First-principles data

crystal  space group  system  method  remark  result
monoclinic ZrO2  P21/c  interstitial Mg, in the growth that favours it most, with chemical potentials relative to the elements of -0.53 eV for Mg  r²SCAN with HSE06 band edges  a lower state may be missing; not checked against measurements  formation energy in the +2 charge state with the Fermi level at the valence band maximum -5.62 eV; formation energy in the 0 charge state with the Fermi level at the valence band maximum 3.94 eV; defect formation enthalpy with the Fermi energy at midgap -0.41 eV
monoclinic hafnium dioxide  P21/c, monoclinic  Si_Hf, under the most favourable growth conditions for the dopant, Δμ_Si = 0 eV and Δμ_Hf = -2.11 eV relative to the elemental phases  r²SCAN with HSE06 band edges  not checked against measurements  formation energy in the +4 charge state with the Fermi level at the valence band maximum 0.23 eV; formation energy in the +3 charge state with the Fermi level at the valence band maximum 0.59 eV; formation energy in the +2 charge state with the Fermi level at the valence band maximum 0.97 eV; formation energy in the 0 charge state with the Fermi level at the valence band maximum 2.78 eV; formation energy in the -1 charge state with the Fermi level at the valence band maximum 7.26 eV; formation energy in the -2 charge state with the Fermi level at the valence band maximum 12.19 eV
triclinic hafnium zirconate (HfZrO4)  P-1, triclinic  C_Zr, ordered alloy, at the chemical-potential limit that minimizes the defect formation energy, μ_C = -1.89 eV and μ_Zr = -9.04 eV referenced to the elements  r²SCAN with HSE06 band edges  not checked against measurements  formation energy in the +4 charge state with the Fermi level at the valence band maximum -0.36 eV; formation energy in the +3 charge state with the Fermi level at the valence band maximum -0.26 eV; formation energy in the 0 charge state with the Fermi level at the valence band maximum 2.12 eV; formation energy in the -1 charge state with the Fermi level at the valence band maximum 6.44 eV; formation energy in the -2 charge state with the Fermi level at the valence band maximum 10.93 eV; defect formation enthalpy with the Fermi energy at midgap 2.12 eV
2H-tungsten disulphide  P63/mmc, hexagonal  Sb_W, under the most favourable growth conditions for the dopant, Δμ_Sb = -0.79 eV and Δμ_W = -2.74 eV relative to the elemental phases  r²SCAN+rVV10 with HSE06 band edges  not checked against measurements  formation energy in the 0 charge state with the Fermi level at the valence band maximum 3.93 eV; formation energy in the -1 charge state with the Fermi level at the valence band maximum 4.27 eV; formation energy in the -2 charge state with the Fermi level at the valence band maximum 5.75 eV; defect formation enthalpy with the Fermi energy at midgap 3.48 eV
α-calcium difluoride  -  Ti_i, atoms exchanged with reservoirs of the pure elements  DFT-HSE06  a lower state may be missing; the guest may have taken a host atom's site; a hybrid suits this metal reservoir poorly; not checked against measurements  formation energy in the +4 charge state with the Fermi level at the valence band maximum -16.76 eV; formation energy in the +3 charge state with the Fermi level at the valence band maximum -13.89 eV
β-carborundum  -  Na_Si, under the most favourable growth conditions for the dopant, Δμ_Na = 0 eV and Δμ_Si = -0.59 eV relative to the elemental phases  r²SCAN with HSE06 band edges  not converged with the cell's size; an unsure finite-size correction; not checked against measurements  formation energy in the -3 charge state with the Fermi level at the valence band maximum 12.99 eV
wurtzite beryllia  P63mc, hexagonal  Mo_Be, under the most favourable growth conditions for the dopant, Δμ_Mo = 0 eV and Δμ_Be = -2.78 eV relative to the elemental phases  r²SCAN with HSE06 band edges  an unsure finite-size correction; not checked against measurements  formation energy in the +4 charge state with the Fermi level at the valence band maximum -4.77 eV; formation energy in the +3 charge state with the Fermi level at the valence band maximum -4.09 eV; formation energy in the +2 charge state with the Fermi level at the valence band maximum -2.62 eV; formation energy in the -3 charge state with the Fermi level at the valence band maximum 30.85 eV
wurtzite cadmium(II) sulfide  P63mc, hexagonal  As_Cd, under the most favourable growth conditions for the dopant, Δμ_As = 0 eV and Δμ_Cd = -1.25 eV relative to the elemental phases  r²SCAN+rVV10 with HSE06 band edges  an unsure finite-size correction; not checked against measurements  formation energy in the +3 charge state with the Fermi level at the valence band maximum -0.32 eV
hexagonal lanthanum(III) oxide  -  Ag_i, growth conditions chosen to minimise the dopant's formation energy, Ag chemical potential 0 eV referenced to the element  r²SCAN with HSE06 band edges  a lower state may be missing; not checked against measurements  formation energy in the +3 charge state with the Fermi level at the valence band maximum -1.19 eV; formation energy in the +2 charge state with the Fermi level at the valence band maximum -0.40 eV; formation energy in the +1 charge state with the Fermi level at the valence band maximum 0.63 eV; formation energy in the 0 charge state with the Fermi level at the valence band maximum 5.01 eV; formation energy in the -1 charge state with the Fermi level at the valence band maximum 8.64 eV; defect formation enthalpy with the Fermi energy at midgap 3.27 eV
orthorhombic tritantalum pentanitride (Ta3N5)  Cmcm, orthorhombic  Na_i, with the chemical potential of sodium at -0.72 eV with respect to the elemental reference phase  r²SCAN with HSE06 band edges  a lower state may be missing; not checked against measurements  formation energy in the +1 charge state with the Fermi level at the valence band maximum -1.91 eV; defect formation enthalpy with the Fermi energy at midgap -0.77 eV
tetragonal lead titanium oxide  -  Mo_Pb, under the most favourable growth conditions for the dopant, Δμ_Mo = -1.07 eV and Δμ_Pb = 0 eV relative to the elemental phases  r²SCAN with HSE06 band edges  not checked against measurements  formation energy in the +4 charge state with the Fermi level at the valence band maximum -3.77 eV; formation energy in the +3 charge state with the Fermi level at the valence band maximum -2.80 eV; formation energy in the +2 charge state with the Fermi level at the valence band maximum -1.43 eV; defect formation enthalpy with the Fermi energy at midgap 1.63 eV
Si2ON2  Cmc21  interstitial Fe, in the growth that favours it most, with chemical potentials relative to the elements of 0 eV for Fe  r²SCAN with HSE06 band edges  a lower state may be missing; an unsure finite-size correction; not checked against measurements  formation energy in the +3 charge state with the Fermi level at the valence band maximum -1.57 eV; formation energy in the +2 charge state with the Fermi level at the valence band maximum -2.21 eV; formation energy in the -3 charge state with the Fermi level at the valence band maximum 20.78 eV; formation energy in the -4 charge state with the Fermi level at the valence band maximum 27.82 eV
α-germanium monotelluride  R3m, rhombohedral  Si_i, growth conditions chosen to minimise the dopant's formation energy, Si chemical potential -0.11 eV referenced to the element  r²SCAN+rVV10 with HSE06 band edges  a lower state may be missing; not checked against measurements  formation energy in the +1 charge state with the Fermi level at the valence band maximum 2.38 eV; formation energy in the -1 charge state with the Fermi level at the valence band maximum 2.93 eV; formation energy in the -2 charge state with the Fermi level at the valence band maximum 3.30 eV
monoclinic InAl7N8  Cm, monoclinic  C_i, ordered alloy, under the most favorable growth conditions for the defect, Δμ_C = 0 eV relative to the elemental phase  r²SCAN with HSE06 band edges  a lower state may be missing; an unsure finite-size correction; not checked against measurements  formation energy in the +4 charge state with the Fermi level at the valence band maximum -0.39 eV; formation energy in the +3 charge state with the Fermi level at the valence band maximum 0.54 eV
wurtzite aluminium nitride  P63mc, hexagonal  Co_i, growth conditions chosen to minimise the dopant's formation energy, Co chemical potential 0 eV referenced to the element  r²SCAN with HSE06 band edges  a lower state may be missing; an unsure finite-size correction; not checked against measurements  formation energy in the +3 charge state with the Fermi level at the valence band maximum 0.12 eV; formation energy in the +2 charge state with the Fermi level at the valence band maximum 0.84 eV
monoclinic gallia  -  Au_Ga, 4i Wyckoff site, 6 O neighbours, mean distance 2.00 Å, most favourable growth conditions, Δμ_Au = 0 eV and Δμ_Ga = -3.57 eV relative to the elemental phases  r²SCAN with HSE06 band edges  not checked against measurements  formation energy in the +2 charge state with the Fermi level at the valence band maximum -0.58 eV; formation energy in the +1 charge state with the Fermi level at the valence band maximum 0.88 eV; formation energy in the 0 charge state with the Fermi level at the valence band maximum 3.14 eV; formation energy in the -1 charge state with the Fermi level at the valence band maximum 6.42 eV; formation energy in the -2 charge state with the Fermi level at the valence band maximum 9.98 eV; defect formation enthalpy with the Fermi energy at midgap 2.98 eV